Calculations on Al₃Ga₂InSb₄P₂ in P1, triclinic with HSE06 yield a calculated band gap of 1.25 eV. With HSE06, we obtain for a (101̄0) slab of Rh₃Y₂Si in P6₃/mmc, hexagonal (4.7-Å-thick slab) a calculated band gap of 0.00 eV. Calculations on Ga₆P₅Sb in Cm, monoclinic with HSE06 yield a calculated band gap of 1.13 eV. Calculations on the (110) surface of LiNbOsSn in F-43m (6.7 Å film) with HSE06 yield a calculated band gap of 0.00 eV.